Computed values

- Si at the Σ3 (112)[1-10] symmetric tilt grain boundary in bcc Mo, one solute atom per 0.73 nm²: PBEsol (remark: only its sign in r2SCAN was checked against measurements) Rice-Wang change in work of separation per solute atom, solute at its most stable site on either fracture surface (negative if embrittling) -1.16 eV